Computed values

Task: estimate the r²SCAN + spin-orbit coupling result for electrons in LaBN2 (space group P-1).
Answer: thermoelectric power at 900 K and a carrier density of 1e+18 cm⁻³ -719 μV/K, thermoelectric power at 900 K and a carrier density of 1e+19 cm⁻³ -521 μV/K, thermoelectric power at 900 K and a carrier density of 1e+20 cm⁻³ -323 μV/K and thermoelectric power at 900 K and a carrier density of 1e+21 cm⁻³ -130 μV/K

Task: estimate the HSE06 + spin-orbit coupling result for conduction-band electrons in La₂Ti₃O₉ (space group C2/m).
Answer: thermoelectric power at 900 K and a carrier density of 1e+18 cm⁻³ -668 μV/K, thermoelectric power at 900 K and a carrier density of 1e+19 cm⁻³ -470 μV/K, thermoelectric power at 900 K and a carrier density of 1e+20 cm⁻³ -275 μV/K and thermoelectric power at 900 K and a carrier density of 1e+21 cm⁻³ -104 μV/K